Computed values

## VWSi4 (space group Cmmm), (010) surface, 11.7 Å film
GGA-PBE results
work function φ: 4.39 eV

## hexagonal FeGe (space group P6/mmm), (10-10) surface, 10.0 Å film
GGA-PBE results
work function φ: 4.39 eV